rev-vdW-DF2 predicts that LiBrO3·H2O (#1) has a formation energy of -0.80 eV per atom.